formula; space group; system; theory; remark; CBM effective mass [m₀]
C10H8N2S2; P21/c, no. 14; at 4.5 GPa; r²SCAN+D3(BJ); doubtful; 1.02
CsKPdSi2; P-6m2, no. 187; -; hybrid DFT (HSE06); -; 0.36
lithium thioantimonite (Li3SbS3); R-3, no. 148; biaxial ε∥ = +2%, (0001) plane; DFT (r2SCAN); -; 1.13
defect chalcopyrite HgIn2Te4; -; -; DFT (PBEsol); -; 0.05